Calculated properties

[DFT (r2SCAN)] La2Y3Pd2(1 0 0) in No. 12, a half layer of Y termination above Y and LaPd: work function = 3.13 eV
[DFT (r2SCAN)] BaSr2TiO5(1 0 0) in No. 71, BaSr2TiO5 termination above BaSr2TiO5: filled surface states above valence top = 0.53 eV, empty surface states below conduction bottom = 0.21 eV, tensile surface stress averaged over directions = 1.0 N/m
[DFT (r2SCAN)] orthorhombic barium disilicate(1 0 0), Ba termination above 2 O, from the bulk band edges: electron affinity = -0.28 eV
[hybrid DFT (HSE06)] ordered Ga0.125Al0.875N(0 0 1) in No. 8, Al2N2 termination above Al2N2 and Al2N2, from the bulk band edges: ionization energy = 6.64 eV
[r2SCAN+rVV10 with HSE06 band edges] In2Se2S in I41md, In vacancy, in the growth that favours it most (remark: further charges may be stable): formation energy with Fermi level at valence band top (charge +1) = 0.47 eV, formation energy with Fermi level at valence band top (charge 0) = 1.62 eV, formation energy with Fermi level at valence band top (charge -1) = 2.74 eV, formation energy with Fermi level at valence band top (charge -2) = 4.50 eV, formation energy with Fermi level at valence band top (charge -3) = 6.31 eV
[DFT (r2SCAN)] TiAu2(1 0 1) in No. 139, Ti termination above Au: work function = 3.53 eV
[DFT (r2SCAN)] fluorite-type CoSi2 in Fm-3m, dilute Zr solute (remark: it replaces Si): heat of solution at saturation = 2.42 eV, change of volume = 12.6 Å³ per solute atom
[r2SCAN with HSE06 band edges] rock-salt aluminum nitride, Al-site Si, Δμ at the growth limit of lowest defect ΔHf: formation energy with Fermi level in mid gap = 2.01 eV
[DFT (r2SCAN)] Sc5O2(5 1 0) in No. 15, O termination above 5 Sc: outer atoms move out from slab middle (O) = -1.61 Å
[DFT (r2SCAN)] BaGa4O7 in P63/m, (10-11) surface, ending in O over O and Ga: surface energy = 1.22 J/m²
[DFT (r2SCAN)] MgS in F-43m, (110) surface, ending in MgS over MgS, from the bulk band edges: ionization energy = 6.81 eV
[hybrid DFT (HSE06)] Li4SeO5 in No. 15, Li-site Mg, Wyckoff position 8f (0.2, 0.34, 0.15) (remark: further charges may be stable): transition level above valence band (+1/-1) = 3.60 eV, transition level below conduction band (+1/-1) = 1.21 eV